Computed values

At the collision-limit rate theory on r²SCAN-D4//ωB97X-D3(BJ) level, the gas-phase protolysis IrCl(CO)3 + HN(CH3)2 → Ir(N(CH3)2)(CO)3 + HCl (remark: the same calculation in ωB97M-V missed its lab check on rates; no saddle was found, and the real rate may be far lower) shows a base-10 logarithm of an upper limit to the limiting high-pressure rate constant k_∞ in cm³ molecule⁻¹ s⁻¹ at 100 °C of -21.6, a base-10 logarithm of an upper limit to the limiting high-pressure rate constant k_∞ in cm³ molecule⁻¹ s⁻¹ at 200 °C of -19.3, a base-10 logarithm of an upper limit to the limiting high-pressure rate constant k_∞ in cm³ molecule⁻¹ s⁻¹ at 300 °C of -17.8 and a base-10 logarithm of an upper limit to the limiting high-pressure rate constant k_∞ in cm³ molecule⁻¹ s⁻¹ at 400 °C of -16.7.